First-principles data

1. BaHoAgSe3 (Cmcm), temperature: 300, carriers: holes, doping: 19: DFT-r2SCAN thermoelectric power factor (PF) anisotropy ratio, best/worst axis, with hole doping optimized for the best axis (AMSET, T = 300 K) 1.9, peak p-type ZT at 300 K with an assumed lattice thermal conductivity 0.17, deformation potential constant for holes 1.5 eV, ion-clamped dielectric constant passed to AMSET 6.6
2. CdBeS2 (Pna21), temperature: 300, carriers: holes, doping: 19: DFT-r2SCAN thermoelectric power factor (PF) anisotropy ratio, best/worst axis, with hole doping optimized for the best axis (AMSET, T = 300 K) 1.8, peak p-type ZT at 300 K with an assumed lattice thermal conductivity 0.25, deformation potential constant for holes 1.6 eV, ion-clamped dielectric constant passed to AMSET 5.3, low-frequency dielectric constant used as input to AMSET 8.8